DFT results

## CdPbSTe (R3m), +3% biaxial strain in the (0001) plane, other dimensions held
r2SCAN meta-GGA results
calculated bandgap: 0.51 eV

## C10H6F2AuI4N2 (P-1)
rVV10 results
formation energy: -0.14 eV atom⁻¹

## Rb2SeI6 (Fm-3m)
PET-MAD-S 1.6 (machine-learned potential) results
longitudinal wave velocity of the polycrystalline aggregate: 2.069 km/s
S-wave velocity of the polycrystalline material: 1.153 km/s
elastic Debye temperature θD: 110.1 K

## FeMnNi5Pd (Amm2)
PBEsol+DMFT results
calculated bandgap: 0.00 eV